First-principles data

When an O atom (bonded to 1 Ga and 2 Zn at 1.83 to 1.90 Å) in amorphous gallium zinc oxide with an atomic Ga:Zn ratio of 1:1 (defect-free, quenched sample 3) is calculated with LAK on r2SCAN geometries (remark: such values missed their lab check; a learned potential made the glass; the sign means little, as η is near 1), the C_Q(¹⁷O) is -3.83 MHz.
When a Zn atom (neighbours O at 1.92, 1.93, 1.98 and 2.08 Å; nearest metal Ga at 2.84 Å) in amorphous InGaZnO_x (In/Ga/Zn molar ratio 2/3/1) (defect-free, quenched sample 6) is calculated with r2SCAN ΔSCF (remark: not checked against measurements; a learned potential made the glass), the E<sub>B</sub>(Zn 2p) − ⟨E<sub>B</sub>(Zn 2p, defect-free film)⟩ is 0.16 eV.
We ran HISS on a V_O + H + F complex near the a-HfO<sub>2</sub>/a-SiO<sub>2</sub> interface (1.2 Å into the amorphous HfO2 from interface 1) (remark: one site in one model; not checked against measurements) and found that its H + F binding energy vs. free atoms, positive when bound, at fixed charge state +1 is 7.50 eV, its H + F binding energy vs. free atoms, positive when bound, at fixed charge state 0 is 9.26 eV and its E<sub>b</sub>(H + F), free-atom reference, positive if bound, E<sub>F</sub> at E<sub>C</sub>(amorphous HfO<sub>2</sub>) is 9.26 eV.
When Sn impurity at the fcc Rh Σ9 (221)[1-10] symmetric tilt GB (substituting for Rh, 4.62 solute atoms per nm²) is calculated with r2SCAN + Landauer transport (remark: this method missed its lab check on pure metals' clean boundaries; may not be converged), the additional specific resistance due to the solute is 0.227 fΩ m², the RA is 0.631 fΩ m², the average electron reflection coefficient is 58.8 % and the Landauer conductance per unit area is 0.9317 ×10¹⁵ S/m².
When a surface Cu atom (bonded to 9 Cu, and to N of the adsorbate; 0.1 Å above the adsorbate-free surface's top heavy atom; one of 3 alike) beside the adsorbed product of the step NMe2* → NMe* + CH3* (earlier: NMe2 is adsorbed alone) on pristine copper (111) substrate (coverage 1.14 per nm²) is calculated with r2SCAN+rVV10 (remark: the product may have lower forms), the minimum bond distance r<sub>min</sub>(Cu–Cu) is 2.45 Å, the Cu-Cu bond length (max) is 2.64 Å and the surface–adsorbate Cu–N bond length is 1.90 Å.
We ran HSE06 ΔSCF on r2SCAN geometries on a Ga atom (with a share of the trapped electrons; neighbours O at 1.84, 1.89 and 2.00 Å; nearest metal Ga at 2.47 Å; 1.57 Å from the defect) at an O vacancy (charge 0; the missing O was bonded to 2 Ga; nearest metals Ga at 1.6 Å, Ga at 1.7 Å, Ga at 2.6 Å, In at 3.3 Å and In at 3.5 Å) in amorphous In-Ga oxide (In:Ga = 1:2) (remark: not checked against measurements; a learned potential made the glass) and found that its E<sub>B</sub>(Ga 2p) − ⟨E<sub>B</sub>(Ga 2p, defect-free film)⟩ is -0.28 eV.
We ran r2SCAN+rVV10 on the reaction Ta-N + HCl → Ta-Cl + H-N of one molecule with one Ta-N bond in amorphous Ta3N5 (at one 1.94 Å bond picked for a low product, with the attacked Ta bonded to 5 N, and the leaving N to 3 Ta at angles of 100° and 102° to the bond, before the molecule comes) (remark: a learned potential made the glass) and found that its QTAIM charge of the attacked Ta center is 2.56 e and its partial charge (Bader) on the leaving N is -1.41 e.
When an H atom (neighbours In at 1.86 Å (which has 5 O), In at 1.89 Å (5 O); nearest O at 2.33 and 2.45 Å) at an O vacancy with one H 4.1 Å away (charge -1; as H on metal; the missing O was bonded to 3 In and 1 Ga; the metals nearest to the vacant site are In at 1.6 Å, In at 1.7 Å, In at 2.5 Å, In at 3.3 Å and In at 3.4 Å) in amorphous InGaZnO_x (In/Ga/Zn molar ratio 4/1/1) is calculated with r2SCAN meta-GGA (remark: such values missed their lab check, which had only other elements; a learned potential made the glass; it may ionize in a larger cell; metals trap two of the electrons, and in HSE06 such forms are almost never as stable as charge +1), the nuclear quadrupole coupling constant C_Q of ²H is 0.051 MHz and the EFG asymmetry parameter η is 0.57.
When the etch step (*As)2(*Br)2InBr → the surface without it + InBr3(g) (InBr3 leaving; once the site has reacted with 3 Br2) on (110)-oriented In<sub>0.5</sub>Ga<sub>0.5</sub>As with a clean surface (1.46 nm² cell) is calculated with HSE06-D3(BJ)//r2SCAN+rVV10 (remark: not checked against measurements; the alloy is an ordered stand-in), the ΔE<sub>r</sub> for forming the separated products is 1.88 eV.
We ran r2SCAN meta-GGA on a Ga atom (bonded to 5 O; to 6 O without the defect; 2.59 Å from the defect) at interstitial H (charge -1; as a hydroxyl; nearest metals Ga at 2.4 Å, Ga at 2.6 Å, Zn at 2.6 Å, Zn at 2.8 Å and Zn at 3.0 Å) in amorphous gallium zinc oxide with an atomic Ga:Zn ratio of 1:2 (remark: such values missed their lab check; a learned potential made the glass; metals trap two of the electrons, and in HSE06 such forms are almost never as stable as charge +1) and found that its C_Q (e²qQ/h) of ⁷¹Ga is 12.3 MHz and its EFG asymmetry parameter η is 0.08.
We ran r2SCAN meta-GGA on an O atom (bonded to 1 In and 3 Zn; 2.53 Å from the defect) at an O vacancy holding two H (charge 0; as two H on metals; the missing O was bonded to 2 In and 2 Zn; nearest metals Zn at 2.1 Å, Zn at 2.1 Å, In at 2.2 Å, In at 2.8 Å and Zn at 3.2 Å) in amorphous In-Zn oxide (In:Zn = 1:5) (remark: not checked against measurements; a learned potential made the glass; with the core hole its sign may differ) and found that its initial-state contribution to the O 1s binding energy shift from the average over O atoms in the defect-free film is -0.34 eV and its ΔE<sub>B</sub>(O 1s, initial state) with respect to the same site in the defect-free cell is -0.27 eV.
When the reaction As4(g) → As4* (adsorption of a growth species) on clean GaAs(111)A-2×2 (1.66 nm² cell) is calculated with HSE06-D3(BJ)//r2SCAN+rVV10 (remark: not checked against measurements), the E<sub>ad</sub> (< 0 for a bound adsorbate) is -0.99 eV.
When a surface O atom (bonded to H and 3 Cu; 0.3 Å below the adsorbate-free surface's top heavy atom) beside reacted hexafluoroacetylacetone (enol) (split into C5HF6O2 (on Cu) and H (on O)) on bare Cu2O(111) (coverage 0.81 per nm²) is calculated with PBEsol ΔSCF on r2SCAN+rVV10 geometries (remark: its lab check passed, but had no case like this; another termination may be more stable; the surface is metastable, as it has a lower form; includes a rearrangement of the slab; other products may be lower), the O 1s core-level binding energy (CLBE, from the surface's pre-adsorption vacuum level, aligned to one measured peak) is 537.93 eV and the O 1s CLS relative to the substrate component is 1.92 eV.
We ran r2SCAN ΔSCF on an O atom (bonded to 2 Hf at 2.01 to 2.18 Å and 1 Ta at 2.03 Å; 2.2 Å from the defect's centre; 2.1 Å into the amorphous HfO2 from the electrode's outer plane) at interstitial H (1.8 Å into the amorphous HfO2 from the electrode's outer plane) in a stack of amorphous HfO2 between TaN(001) electrodes with 4.8 more O per nm² (remark: atoms' shifts narrowly missed their lab check; one small model of the interface; the stack has a lower, rebuilt form; the oxide's binding energies are probably too high) and found that its O 1s CEBE (zero at E<sub>F</sub>, scale calibrated to one measured line) is 530.29 eV.
We ran LAK ΔSCF on r2SCAN geometries on a Hf atom (bonded to 6 O at 2.05 to 2.37 Å and 1 N at 2.09 Å; bonded to the added N; 2.8 Å into the orthorhombic Hf0.5Zr0.5O2 from the electrode's outer plane that the polarization points towards) at interstitial N (1.5 Å outside the electrode's outer plane that the polarization points towards) in a stack of o-phase Hf<sub>0.5</sub>Zr<sub>0.5</sub>O<sub>2</sub> MIM stack (TiN(111) electrodes, O excess of 5.6 atoms nm⁻²) (remark: atoms' shifts narrowly missed their lab check; one small model of the interface; the oxide has a head-to-head domain wall; includes a wider rearrangement of the stack; without the defect, a final state screened by an electron from the metal, up to 1 eV under the poorly screened one; a final state screened by an electron from the metal, up to 1 eV under the poorly screened one; the frozen core made Hf's shifts 21% too large in test molecules) and found that its change in the same atom's Hf 4f binding energy on introducing the defect is -0.46 eV.
We ran HSE06 ΔSCF on a Si atom (bonded to 1 O at 1.76 Å and 3 C at 1.81 Å; 0.0 Å from the defect's centre; 0.6 Å into the 4H-SiC from the interface) at a Si dangling bond (backed by three C) (charge +1; 0.6 Å into the 4H-SiC from the interface) in a stack of SiO2 on 4H-SiC(1-100) (remark: atoms' shifts narrowly missed their lab check; one small model of the interface; the frozen core made Si's shifts 12% too large in test molecules) and found that its change in the same atom's Si 2p binding energy on introducing the defect is 2.01 eV.
When the reaction of the H<sub>2</sub>F<sub>3</sub>⁻ anion with Si(CH<sub>3</sub>)(OH)<sub>2</sub>–NHSiH<sub>3</sub> (model compound for SiCN) that cleaves the Si–N linkage in water (3 further explicit waters, etchant at 1 mol/L, associative path) is calculated with PBE0-D3(BJ)/SMD//B3LYP-D4 (remark: this method missed its lab check; ωB97M-V's Si-N barriers are far below those from measured etch rates), the activation free energy at 25 °C (largest rise from the reactants or any earlier minimum) is 61.3 kJ/mol and the base-10 logarithm of the per-bond Eyring rate in s⁻¹ at 25 °C and an etchant concentration of 1 mol L⁻¹ is 2.1.
We ran r2SCAN on HSE06 geometries on a nearest-neighbor Hf<sub>Al</sub>–B<sub>Al</sub> pair in wurtzite aluminum nitride (space group P6<sub>3</sub>mc) (charge 0, spin 1/2, about C1 symmetry, nucleus: Hf with 5 N at 2.06 to 2.82 Å, part of the defect and with the most spin) (remark: hardly checked against measurements for such a metal; the orbital term is left out, and may be large; the isotropic part lacks core polarization) and found that its A<sub>iso</sub>(¹⁷⁷Hf) is 62.4 MHz and its dipolar ¹⁷⁷Hf hyperfine coupling constant T (A∥ = a<sub>iso</sub> + 2T) is 9.41 MHz.
When a nearest-neighbor Sr<sub>Zr</sub>–Si<sub>Zr</sub> pair in monoclinic zirconium dioxide (space group P2<sub>1</sub>/c) (charge -1, spin 1/2, about C1 symmetry, nucleus: O with 1 O at 2.11 Å and 3 Zr at 2.17 to 2.27 Å, with the most spin) is calculated with r2SCAN on HSE06 geometries (remark: this charge is never the stable one), the ¹⁷O nuclear quadrupole coupling e²Qq/h is -10.1 MHz and the integrated spin magnetization in the atom's Voronoi volume is 0.636 electrons.
When an O atom (bonded to 1 H at 0.97 Å, 1 Ga at 1.95 Å and 2 Zn at 2.02 to 2.10 Å; bonded to the added H; 2.4 Å into the amorphous InGa3Zn2O8 from the interface) at W on Ga's site with added H (charge +4; 2.5 Å into the amorphous InGa3Zn2O8 from the interface) in a stack of amorphous InGa<sub>3</sub>Zn<sub>2</sub>O<sub>8</sub> capped with amorphous Al<sub>2</sub>O<sub>3</sub> is calculated with PBEsol ΔSCF on HSE06 geometries (remark: atoms' shifts narrowly missed their lab check; one small model of the interface; includes a wider rearrangement of the stack; an unsure alignment; a lower structure may be missing), the change in the same atom's O 1s binding energy on introducing the defect is 2.89 eV, the ΔE<sub>B</sub>^initial(O 1s) vs. the same atom without the defect is 2.36 eV and the final-state relaxation contribution to the O 1s BE shift vs. the same atom with no defect is 0.53 eV.
We ran PW6B95-D3(BJ)//ωB97X-D3(BJ) (ωB97X-V for some structures) on an intermediate of the gas-phase reaction Mo(N(CH3)2)4 + cyclo[OSiH2OSiH2] → Mo(OSiH2OSiH2N(CH3)2)(N(CH3)2)3 (singlet, with both the old and the new bonds; second reactant: a molecular model of a siloxane ring of two Si; surface modeled: silica) (remark: not checked against measurements) and found that its ΔH(298 K) relative to separated reactants is -86.6 kJ/mol.
When Se diffusion along the Rh(111)/Al-terminated α-Al<sub>2</sub>O<sub>3</sub>(0001) coincidence interface (matched at 3:1 surface cells, rotated by 30°, Al2O3 strained by -2.2% and -2.2%) is calculated with RPBE (remark: the same calculation in r2SCAN missed its lab check; an idealized interface; the cell's two interfaces act on each other across the thin layer), the sum of migration energy along [-101] and any defect formation energy is 1.65 eV, the sum of migration energy along [1-21] and any defect formation energy is 1.65 eV, the activation energy in the easiest direction minus the bulk value is -0.84 eV and the minimum Q<sub>gb</sub> plus segregation energy, relative to lattice diffusion is -1.77 eV.
We ran HSE06 hybrid DFT on a nearest-neighbor V<sub>O</sub>–F<sub>O</sub> pair in α-quartz germania (space group P3<sub>1</sub>21) (in its lowest form at each charge) (remark: not checked against measurements) and found that its relaxation volume (charge state -1, electron reservoir at the VBM) is -17.6 Å3, its trace of the relaxation volume tensor for q = -1, E<sub>F</sub> at the CBM is -26.6 Å3, its strain derivative of the defect formation energy, dE_f/dε, for biaxial tension in the (001) plane, q = -1, E<sub>F</sub> at the VBM is 50 meV/%, its dE_f/dε for uniaxial stress ∥ [100] (ε > 0 in tension, q = -1, E<sub>F</sub> = E<sub>VBM</sub>, min. over orientations) is 1 meV/% and its upper limit over orientations of the formation energy vs. tensile strain slope, uniaxial stress along [100], charge -1, Fermi energy at the valence band edge is 30 meV/%.
We ran ωB97X-D3(BJ) on the gas-phase protolysis In(CH3)F2 + HF → InF3 + CH4 and found that its r_In–F (new bond in product 1) is 1.92 Å, its Mayer bond order (MBO) of the newly formed In–F bond in the first product is 0.91, its net atomic charge of In in the first product by Hirshfeld partitioning is 0.99 e, its distance between the newly bonded H and C atoms in the second product is 1.10 Å and its second-product Mayer bond order for the newly created H–C bond is 1.00.
We ran HSE06 hybrid DFT on a nearest-neighbor V<sub>N</sub>–Si<sub>B</sub> pair in boron nitride (space group F-43m) (charge -1, spin 1/2, about C1 symmetry) and found that its net spin magnetization summed over all B sites is 0.60 electrons, its net spin magnetization summed over all N sites is 0.21 electrons and its net spin magnetization summed over all Si sites is 0.19 electrons.
When the band of the symmetric N-H stretch of NH2 bonded to two Hf (3 modes per cell) at the reacting site before the step N-H* + HfCl4 → N-HfCl3* + HCl on m-HfO<sub>2</sub>(001), aminated, with bridging NH<sub>2</sub> and bridging OH densities of 3.8 and 3.8 per nm² respectively (1.1 nm² cell) is calculated with r2SCAN+rVV10 (remark: such values missed their lab check in r2SCAN+rVV10), the harmonic freq. (intensity-weighted avg.) is 3474 cm⁻¹, the anharmonic wavenumber ν̃_anh (Morse approximation) is 3316 cm⁻¹ and the harmonic frequency ω of the deuterated analog (D for H) is 2512 cm⁻¹.
When the reactant complex of the gas-phase reaction MoH2Cp2 + Si(OCH3)(OSiH3)3 → MoH(OSi(OSiH3)3)Cp2 + CH4 (singlet; second reactant: a molecular model of a methoxy group; surface modeled: silica) is calculated with r2SCAN-D4//ωB97X-D3(BJ) (remark: not checked against measurements), the ΔH(298 K) relative to separated reactants is -25.7 kJ/mol.
When a Ta atom (in Cl4Ta; bonded to 4 Cl, and to 3 Pt of the surface) of the adsorbed product of the step TaCl5 → TaCl4* + Cl* on pristine platinum (111) substrate (coverage 0.94 per nm²) is calculated with PBEsol ΔSCF on r2SCAN+rVV10 geometries (remark: not checked against measurements; the program warned about the relaxation's electronic state; the product may have lower forms; less sure for a transition metal in a compound), the work-function-corrected Ta 4f7/2 binding energy shift vs. Ta with 5 bonded Cl neighbours in TaCl<sub>5</sub> vapour (Φ of the adsorbate-free surface added) is -3.02 eV.
We ran r2SCAN meta-GGA on Cd-substituted GaAlAs<sub>2</sub> (P-4m2, 6.25% of Al atoms replaced, dopant density 6.8×10²⁰ cm⁻³) (ordered alloy, periodic array of neutral dopants, at the undoped r2SCAN lattice, no spin-orbit coupling) (remark: the same calculation in HSE06 missed its lab check) and found that its absorption-edge blueshift of the pristine host in the rigid-band approximation (RBA) at equivalent hole doping is 0.266 eV, its m<sub>opt</sub> (pristine host, rigid-band model, equal hole density) is 0.484 m_e and its unscreened plasma energy of the undoped host in the rigid-band approximation at the same hole concentration is 1.40 eV.
We ran HSE06 hybrid DFT on polar orthorhombic Hf<sub>0.5</sub>Zr<sub>0.5</sub>O<sub>2</sub> (space group Pca2_1) with 3.12% of the cations replaced by La and 1.56% of the anions replaced by H (stress-free, one quasi-random Zr16Hf15LaO63H cell, single domain, axis 1 the long one and 3 along the polarization as counted from fluorite) (remark: not checked against measurements) and found that its second-order elastic constant C11 is 349 GPa, its second-order elastic constant C22 is 401 GPa, its second-order elastic constant C33 is 392 GPa, its second-order elastic constant C23 is 131 GPa, its second-order elastic constant C13 is 101 GPa and its second-order elastic constant C12 is 136 GPa.
When Cl on Te's site next to interstitial H in zinc-blende CdTe (space group F-43m) (charge 0, Cs symmetry, local vibrational mode: the 3rd highest of 4, a bend or wag of H across its bonds to Cd and Cd) is calculated with r2SCAN meta-GGA, the proportion of the vibrational mode's kinetic energy localised on the hydrogen of the defect is 0.99 and the angle between ⟨110⟩ and the displacement of the defect H atom is 0 degrees.
When polar orthorhombic (Pca21) ZrO2 with Ce on 12.5% of the cation sites, with the dopants filling adjacent cation planes in turn, normal to the polar phase's a axis (stress-free, Zr28Ce4O64 cell, single domain, axis 1 the long one and 3 along the polarization as counted from fluorite) is calculated with DFT-LDA (remark: not checked against measurements), the second-order elastic constant C44 is 82 GPa, the second-order elastic constant C55 is 85 GPa and the second-order elastic constant C66 is 117 GPa.